Calculated properties

Mg<sub>3</sub>Pt<sub>12</sub>Au [P4/mmm], Li substituting for Mg (LiMg) (site 1 of 2), 1 in every 6 substituted
functional: r²SCAN
substitution energy: 0.82 eV

KGa<sub>3</sub> [F222], Pb substituting for Ga (PbGa) (6-fold site), 1 in every 18 substituted
functional: PET-OMAD-S (machine-learned potential)
substitution energy: 0.51 eV

HfZrSnSe<sub>6</sub>, Ta substituting for Zr (TaZr) in a sheet, 1 in every 4 substituted
functional: HSE06
remark: doubtful: it includes the strain energy of another functional's geometry
substitution energy: 2.02 eV

Sr<sub>4</sub>TiCoO<sub>8</sub> [Cmmm], S substituting for O (SO) (next to 1 Co), 1 in every 16 substituted
functional: SOGGA
remark: doubtful: it includes the strain energy of another functional's geometry
substitution energy: 2.39 eV

ordered Mg<sub>0.2</sub>Hg<sub>0.8</sub>Te [Cm], Br substituting for Te (BrTe) (site 5 of 5), 1 in every 15 substituted
functional: HSE06
remark: doubtful: it includes the strain energy of another functional's geometry
substitution energy: 0.07 eV

WSi<sub>5</sub>C<sub>6</sub> [P2], P substituting for C (PC) (next to 3 Si and 1 W), 1 in every 12 substituted
functional: PET-OMAD-S (machine-learned potential)
substitution energy: 1.06 eV

D022 NbAl<sub>3</sub>, Ta substituting for Al (TaAl) (site 2 of 2), 1 in every 27 substituted
functional: GAM
remark: doubtful: it includes the strain energy of another functional's geometry
substitution energy: 1.94 eV

ordered BeCl<sub>1.5</sub>I<sub>0.5</sub> [Cm], Cu substituting for Be (CuBe), 1 in every 12 substituted
functional: rVV10
substitution energy: 2.74 eV

Zr3O [P6322], Br substituting for O, 1 in 6
functional: PBEsol
substitution energy: 5.64 eV

chalcopyrite AgAlTe<sub>2</sub>, P substituting for Al (PAl), 1 in every 8 substituted
functional: PBEsol
substitution energy: 2.45 eV

SrReO<sub>3</sub> [C2/m], Sb substituting for Re (SbRe), 1 in every 6 substituted
functional: r²SCAN+D3(BJ)-ATM
substitution energy: 2.18 eV

Y<sub>3</sub>Ag<sub>3</sub>Ga<sub>8</sub> [C2/m], Ca substituting for Y (CaY) (17-fold site), 1 in every 6 substituted
functional: r²SCAN+SOC
remark: doubtful: it includes the strain energy of another functional's geometry
substitution energy: 0.29 eV

MgZr<sub>4</sub>InC<sub>2</sub> [P-6m2], Si substituting for In (SiIn), 1 in every 4 substituted
functional: PBEsol
substitution energy: 0.05 eV

Sr<sub>2</sub>Pd<sub>5</sub>Au<sub>5</sub> [Pmmm], In substituting for Au (InAu) (12-fold site), 1 in every 10 substituted
functional: PET-OMAD-S (machine-learned potential)
substitution energy: -0.54 eV

RhNi2Al3 [P4/mmm], Li substituting for Ni, 1 in 8
functional: HSE06
substitution energy: 1.00 eV

Ruddlesden–Popper Sr<sub>3</sub>Ti<sub>2</sub>O<sub>7</sub>, Re substituting for Sr (ReSr) (9-fold site), 1 in every 12 substituted
functional: PBEsol
substitution energy: 8.27 eV